- Mn2 V1 Zn1 [P4/mmm], neutral zinc antisite on the vanadium site, supercell size: 32 atoms: PBEsol+DMFT largest paramagnetic-state d-shell local moment at long times 2.581 Bohr magnetons, maximum instantaneous local moment of a d shell 3.048 Bohr magnetons